crystal  case  functional  remark  highest phonon wavenumber at q = 0 (without LO–TO splitting) [1/cm]
nickeline (nickel arsenide)  (10-10) plane strained biaxially by +2%, remaining dimensions unchanged  PET-OMat-S (machine-learned potential)  without LO-TO splitting  236